formula & symmetry & system & functional & remark & surface formation energy [J m⁻²] \\
\hline
YNbO4 (yttrium niobate) & #141 & (101) slab & r²SCAN & - & 0.90 \\
Sc4Ge3 & #220 & (310) slab & r²SCAN & - & 1.48 \\
ZnHfO3 & #148 & (0001) slab & r²SCAN & - & 0.58 \\
Sc3Fe5Co & P-3m1 & (10-10) surface & r²SCAN & - & 2.22 \\
GaAl2Sb3 & #9 & (101) slab & r2SCAN+rVV10 & - & 0.74 \\
Ga3Al8IrO18 & #11 & (100) slab & r²SCAN & - & 0.85 \\
TaW2CoB3 & #63 & (041) slab & r²SCAN & - & 3.65 \\
Li4Ca3Si2N6 & C2/m & (010) surface & r²SCAN & - & 1.13 \\
CuHgBeAlTe4 & #7 & (110) slab & r2SCAN+rVV10 & - & 0.35 \\
Tl2CuTaTe4 & C2/c & (201) surface & r2SCAN+rVV10 & - & 0.24 \\
NaCrF6 & #132 & (110) slab & r2SCAN+U+rVV10 & - & 0.26 \\
NbZn2Al & P4/mmm & (111) surface & r²SCAN & - & 1.94 \\
LaPdPt2 & #166 & (10-14) slab & GGA-PBEsol & - & 1.59 \\
ZnBe3Te4 & #156 & (01-11) slab & r2SCAN+rVV10 & may be polar & 0.51 \\
VRe4B3 & #140 & (001) slab & GGA-PBEsol & - & 3.45 \\
PdAuBi & #194 & (21-30) slab & r2SCAN+rVV10 & perhaps lowered by a distortion & 0.78 \\